DFT results

* CoAg2Cu [Pmm2]: WC near-Fermi-level density of states (DOS, window half-width ≈ 0.2 eV) 0.942 states/eV per atom, mean magnitude of the group velocity on the Fermi surface 2.725 10⁵ m/s, electron spin polarization in an energy window around EF -67.34 %, largest local spin magnetic moment μ_spin 1.604 Bohr magnetons
* ZrNbN2 [Imma]: r2SCAN meta-GGA near-Fermi-level density of states (DOS, window half-width ≈ 0.4 eV) 0.385 states/eV per atom